Computed values

formula, space group, case, method, remark, result
Ti, P6₃/mmc, "V replacing Ti at the I2 fault, (0001) plane,", r²SCAN, not checked against measurements; an electronic state is unsure; this method probably overstates the magnetism, "E_seg at the site nearest the fault plane, negative for binding -0.194 eV"
5-atom Ag cluster on the bare α-Al₂O₃(0001) surface, -, "lowest form found, unreacted with the surface", rev-vdW-DF2, the same calculation in r2SCAN+rVV10 missed its lab check; the flat form isn't level, "−E_form per atom of the adsorbed cluster, relative to isolated adatoms (positive = stable) 1.15 eV; binding energy of one atom to the rest of the adsorbed cluster, relative to an isolated adatom (positive if bound) 1.12 eV; formation energy per atom relative to the bulk metal 0.96 eV; Eb/n relative to isolated gas-phase atoms (positive = bound) 1.81 eV; energy required to break up into separate 3- and 2-atom clusters on the surface 1.06 eV"
amorphous Ga-Zn oxide (Ga:Zn = 1:5), -, "O atom (neighbours Ga at 1.84 Å (which has 4 O), Zn at 1.84 Å (3 O), Zn at 1.90 Å (4 O); 3.41 Å from the defect) at an O vacancy holding one H (charge +1; as H on metal; the missing O was bonded to 4 Zn; nearest metals Zn at 1.7 Å, Zn at 2.1 Å, Zn at 2.8 Å, Zn at 3.2 Å and Zn at 3.6 Å)", HSE06 ΔSCF on r2SCAN geometries, "not checked against measurements; a learned potential made the glass; includes a lasting rearrangement of the glass; without the cell's charged background, about 0.2 eV higher per unit of positive charge", O 1s core-level binding energy shift relative to the O average in the defect-free film 0.68 eV
"indium zinc oxide (amorphous, 1 In per 3 Zn)", -, metal with a share of the trapped electrons at an O vacancy (charge 0), LAK ΔSCF on r2SCAN geometries, not checked against measurements; a learned potential made the glass; most sites may ionize in a larger cell; some sites include a lasting rearrangement of the glass, "site-averaged In 3d CLS (14 In sites, site BE minus mean In BE in the defect-free film) -0.36 eV; In 3d BE shift vs. the defect-free film's In mean (lowest of 14 In sites) -0.61 eV; In 3d BE shift vs. the defect-free film's In mean (highest of 14 sites occupied by In) 0.07 eV; In 3d XPS BE shift variability between sites where the probed atom is In (1 SD, n = 14) 0.22 eV; ΔEB(In 3d) relative to the In average in the defect-free film (mean of the 10 sites coordinated to 4 O) -0.31 eV; ΔEB(In 3d) relative to the In average in the defect-free film (mean of the 3 sites coordinated to 5 O) -0.52 eV"
formation of Rh(NH₂)₂Cl(CO)₂ from RhCl(CO)₂ and N₂H₄ by gas-phase oxidative addition, -, -, ωB97M-V//ωB97X-D3(BJ), spin-contaminated, Eckart tunneling correction factor for the highest transition state at 100 °C 1.3; Eckart tunneling correction factor for the highest transition state at 200 °C 1.2; Eckart tunneling correction factor for the highest transition state at 300 °C 1.1; Eckart tunneling correction factor for the highest transition state at 400 °C 1.1
reaction of adsorbed TiHCl₃ with adsorbed H to form adsorbed TiCl₃ and adsorbed H₂ on the Al-terminated (110) facet of Al₃Ti, -, -, harmonic transition-state theory on r2SCAN+rVV10//rev-vdW-DF2, "the same calculation in rev-vdW-DF2 missed its lab check on barriers; may include the slab's own magnetism; the saddle is only one stage's, and another may be higher; DFT didn't follow the whole path", "lg(k_rev/s⁻¹) at 300 °C, site-normalised, unit coverages 6.5"
first transition state (TS1) along the pathway by which H₃PO₄ breaks the Zr–O bond of Zr(OH)₃-OZr(OH)₃ (a cluster representing ZrO₂) in water, -, "3 further explicit waters, etchant at 1 mol/L, a path on which the metal first binds the new group; at this point: Zr-O forms", B3LYP-D4/C-PCM, -, internuclear distance of the scissile Zr–O bond to the leaving group 1.988 angstrom; absolute value of the imaginary frequency 93 cm⁻¹; Zr-O distance (forming bond) 3.093 angstrom; angle θ between the incipient bond and the bond to the leaving group (LG) 74 degrees
Ru-Al compound RuAl, Pm-3m, "crystal surface cut parallel to the (6 -1 1) plane, unreconstructed, vicinal to Al-ended (100), second lowest-energy edge termination in PBEsol at midway chemical potentials, whose least coordinated atom is Al with 4 neighbours, with 1 more Al atom per period than the crystal and its terraces would have", GGA-PBEsol, not checked against measurements, vacuum work function 3.66 eV
bare monoclinic HfO2(-111), -, "one impact of a neutral 25 eV Ar atom, incident along the normal, aimed at a point 0.1 Å from the highest atom, which is O, on a line that passes 0.10 Å from O at the top and 1.82 Å from Hf 0.9 Å below the top, slab at 0 K, at the moment of the greatest force on the projectile", r2SCAN molecular dynamics, "one trajectory, not a mean", total force on the impinging particle 26.4 eV/Å; instantaneous distance of the projectile from the nearest oxygen atom 1.58 angstrom; height of the topmost host atom minus that of the projectile -1.26 angstrom; kinetic energy of the projectile 10.62 eV
Al(C5H7O2)(CH₃) adsorbed on Ni(111), -, acac: acetylacetonate, rev-vdW-DF2, -, q_ads (Bader) 0.11 e; Δφ on adsorption at 0.85 nm² per adsorbate -1.03 eV; highest harmonic vibrational frequency of the adsorbate 3028 cm⁻¹
gaseous Si(allyl)(OMe)3, -, name: (allyl)trimethoxysilane, ωB97X-D3(BJ), -, Hirshfeld charge of the silicon atom 0.51 e; Hirshfeld charge on the C3H5 (allyl) ligand -0.07 e; charge on each OCH3 ligand (Hirshfeld) -0.15 e
clean (100) surface of germanium with p(2×2) ordering of buckled dimers, -, "O atom (bonded to C, and to Ge of the surface; accepting an H bond from O) of intact adsorbed acetylacetone (enol), coverage 0.78 per nm²", PBEsol ΔSCF on r2SCAN+rVV10 geometries, not checked against measurements, O 1s core-level shift vs. C-bonded O in gaseous Hacac -1.24 eV
Al₂O₃ on (0001)-oriented Al₀.₂₅Ga₀.₇₅N, -, Al atom (bonded to 3 N at 1.88 to 1.91 Å; 1.9 Å from the defect's centre; 6.0 Å into the Al0.25Ga0.75N from the interface at the Ga face (0001) of Al0.25Ga0.75N) at an N vacancy (charge 0; spin moment 1 μB; 6.1 Å into the Al0.25Ga0.75N from the interface at the N face (000-1) of Al0.25Ga0.75N) in a stack, HSE06 ΔSCF, "atoms' shifts narrowly missed their lab check; one small model of the interface; the glass has partly ordered; the mean of any spin-split line; includes a move of the unpaired electrons, which photoemission may not show; the frozen core made Al's shifts 12% off in test molecules", Al 2p core-level shift relative to the same atom in the defect-free structure 0.18 eV
gas-phase reaction Ti(iBu)4 → Ti(iBu)3 + iBu, -, -, PBE0-D3(BJ), -, "length of the Ti-C bond to the dissociating ligand before dissociation 2.075 angstrom; sum of Wiberg-Mayer bond orders to the leaving ligand 0.86; reciprocal of the compliance constant of the bond that breaks 181 N/m; Q_Bader(L), L = leaving ligand, reactant geometry -0.48 e; vertical electronic dissociation energy (unrelaxed fragments) 300 kJ/mol"
isolated neutral Si–Lu diatomic system, -, "lowest electronic state found, spin-unrestricted", scalar-relativistic r2SCAN, -, number of spin-up minus spin-down electrons with the atoms 2 Å apart 1
4H-SiC, -, "(Mg_{Si}–Hᵢ) defect complex, 4H polytype, charge -1, Cs symmetry, local vibrational mode: the 3rd highest of 3, a bend or wag of H across its bond to C, in a phonon gap", PBEsol at r2SCAN's lattice, "its lab check passed, but had no case like this", harmonic wavenumber 706 cm⁻¹
gaseous Ti(OMe)2⁻, -, "doublet, anion of: dimethoxotitanium", ωB97M-V//ωB97X-D3(BJ), -, quartet–doublet electronic energy gap (EQ − ED) 0.70 eV
tetragonal (P42/nmc) ZrO2, -, "clamped to the polar phase's (111) plane at 0% biaxial strain, in its own lowest orientation", HSE06 on r2SCAN+rVV10 geometries, not checked against measurements, theoretical band gap 5.71 eV
"atomic C overlayer on Si-terminated TiSi₂(111), Strukturbericht type C54", -, 1.36 nm² cell, rev-vdW-DF2, the surface itself rearranges, φ (coverage 11.7 nm⁻²) 4.87 eV; Bader net charge per adsorbed species (mean) at 11.7/nm² -2.26 e
Ir on Mo's site in free-standing monolayer 2H-MoTe2, -, -, rev-vdW-DF2, "a lower bound, as the guest's own compounds aren't counted; not checked against measurements", neutral dopant formation energy in Mo-rich conditions with fcc Ir as the dopant reference 1.71 eV; neutral dopant formation energy in Te-rich conditions with fcc Ir as the dopant reference 1.18 eV
the gas-phase dissociation ReO → Re + O, -, -, PBE0-D3(BJ)//ωB97X-D3(BJ), not checked against measurements; a ground state's spin is unsure; lacks the spin-orbit correction, energy required to break the bond at T = 0 K 4.96 eV
substitutional Ga on the Te site in freestanding GaTe monolayer, -, -, rev-vdW-DF2, such values missed their lab check, (+/2+) level relative to the valence band maximum -0.64 eV; (+/2+) level's depth below the conduction band minimum 2.10 eV; ε(+2/+1) − E_vac -6.14 eV; (0/+) level relative to the valence band maximum 0.05 eV; (0/+) level's depth below the conduction band minimum 1.40 eV; ε(+1/0) − E_vac -5.45 eV
amorphous Si₃N₄ surface with 4.3 NH₂ nm⁻² and 4.3 NH nm⁻², -, "HfI4 adsorbed on a full inhibitor layer of acetylacetone (enol) (bound by Hacac + NH2* → C5H7O2* + NH3; 3.4 per nm²), 1.16 nm² cell", transition-state theory on optB88-vdW//r2SCAN+rVV10, not checked against measurements; one patch of a glass that a learned potential made; the slab has a lower form; with estimated vibrations, molecular desorption activation energy from the local Arrhenius slope at 250 °C 1.50 eV; common logarithm of k_des in s⁻¹ for the molecularly adsorbed species leaving intact at 150 °C 1.9; common logarithm of k_des in s⁻¹ for the molecularly adsorbed species leaving intact at 250 °C 5.4; common logarithm of k_des in s⁻¹ for the molecularly adsorbed species leaving intact at 350 °C 7.7
a-InGaZnO₄ (cooling rate 3 K/ps), -, "Ga atom (bonded to 5 O; 3.67 Å from the defect) at an O vacancy (charge 0; the missing O was bonded to 1 In, 1 Ga and 1 Zn; nearest metals Ga at 1.5 Å, Zn at 1.8 Å, In at 1.8 Å, In at 3.4 Å and Zn at 3.4 Å)", r²SCAN, such values missed their lab check; a learned potential made the glass, gallium-71 quadrupolar coupling C_Q -12.4 MHz; EFG asymmetry parameter η 0.43